Formula & Space group & Method & Result \\
\hline
V2O5 & Fdd2 & DFT (r2SCAN) & powder d 4.49 pm/V; largest d with pump and harmonic polarised alike 6.18 pm/V; Miller ratio 0.468 pm/V \\
CsErSiS4 & P212121 & DFT (r2SCAN) & powder d 0.59 pm/V; largest d with pump and harmonic polarised alike 0.81 pm/V; Miller ratio 0.016 pm/V \\
GeO2N & Pm & DFT (r2SCAN) & powder d 0.59 pm/V; largest d with pump and harmonic polarised alike 1.43 pm/V; Miller ratio 0.150 pm/V \\
SrC2O2N2 & R3c & DFT (r2SCAN) & powder d 2.27 pm/V; largest d with pump and harmonic polarised alike 3.29 pm/V; Miller ratio 0.281 pm/V \\
BaAg2GeSeS3 & Cm & DFT (r2SCAN) & powder d 8.32 pm/V; largest d with pump and harmonic polarised alike 13.1 pm/V; Miller ratio 0.054 pm/V \\
Sr4LaO(BO3)3 & Cm & DFT (r2SCAN) & powder d 1.39 pm/V; largest d with pump and harmonic polarised alike 2.17 pm/V; Miller ratio 0.175 pm/V \\
ordered ZnGe0.5Si0.5P2 & I-4 & DFT (r2SCAN) & powder d 57.0 pm/V; largest d with pump and harmonic polarised alike 77.9 pm/V; Miller ratio 0.077 pm/V \\
Sr7H12Cl2 & P-6 & DFT (r2SCAN) & powder d 0.42 pm/V; largest d with pump and harmonic polarised alike 0.61 pm/V; Miller ratio 0.023 pm/V \\
CuPt-ordered Ga0.5Al0.5As & - & DFT (r2SCAN) & powder d 50.3 pm/V; largest d with pump and harmonic polarised alike 72.8 pm/V; Miller ratio 0.074 pm/V \\
Bi12RuO20 & I23 & DFT (r2SCAN) & powder d 18.1 pm/V; largest d with pump and harmonic polarised alike 24.7 pm/V; refractive index 2.538; Miller ratio 0.112 pm/V \\
Ba2SnS4 & Ama2 & DFT (r2SCAN) & powder d 10.2 pm/V; largest d with pump and harmonic polarised alike 15.4 pm/V; Miller ratio 0.200 pm/V \\
magnesium gallium oxide & P4122 & DFT (r2SCAN) & powder d 0.00 pm/V; largest d with pump and harmonic polarised alike 0.00 pm/V \\
Y3InO6 & Cmc21 & DFT (r2SCAN) & powder d 0.79 pm/V; largest d with pump and harmonic polarised alike 1.34 pm/V; Miller ratio 0.026 pm/V \\
ordered Mg0.5Hg0.25Cd0.25S & I-42m & DFT (r2SCAN) & powder d 10.0 pm/V; largest d with pump and harmonic polarised alike 13.7 pm/V; Miller ratio 0.155 pm/V \\
NaZnSiO3(OH) & P212121 & DFT (r2SCAN) & powder d 0.08 pm/V; largest d with pump and harmonic polarised alike 0.10 pm/V; Miller ratio 0.018 pm/V \\
Ag3TiF7 & R3m & DFT (r2SCAN) & powder d 1.50 pm/V; largest d with pump and harmonic polarised alike 2.68 pm/V; Miller ratio 0.102 pm/V \\
TeS & P1 & DFT (r2SCAN) & powder d 150 pm/V; largest d with pump and harmonic polarised alike 281 pm/V; Miller ratio 0.119 pm/V \\
monoammonium phosphate & I-42d & DFT (r2SCAN) & powder d 0.53 pm/V; largest d with pump and harmonic polarised alike 0.72 pm/V; Miller ratio 0.229 pm/V \\
orthorhombic lanthanum orthotantalate & - & DFT (r2SCAN) & powder d 3.12 pm/V; largest d with pump and harmonic polarised alike 5.39 pm/V; Miller ratio 0.062 pm/V \\
half-Heusler TiPdSn & F-43m & DFT (r2SCAN) & powder d 25.3 pm/V; largest d with pump and harmonic polarised alike 34.6 pm/V; refractive index 4.658; Miller ratio 0.003 pm/V \\
hexagonal YGaO3 & P63cm & DFT (r2SCAN) & powder d 0.47 pm/V; largest d with pump and harmonic polarised alike 0.76 pm/V; Miller ratio 0.019 pm/V \\
AgHg2BS4 & Pmn21 & DFT (r2SCAN) & powder d 28.8 pm/V; largest d with pump and harmonic polarised alike 62.8 pm/V; Miller ratio 0.082 pm/V \\
Hf2ZrNi4Sb4 & I-42m & DFT (r2SCAN) & powder d 103 pm/V; largest d with pump and harmonic polarised alike 140 pm/V; Miller ratio 0.023 pm/V \\
La2CuSbS5 & Ima2 & DFT (r2SCAN) & powder d 11.0 pm/V; largest d with pump and harmonic polarised alike 17.1 pm/V; Miller ratio 0.017 pm/V \\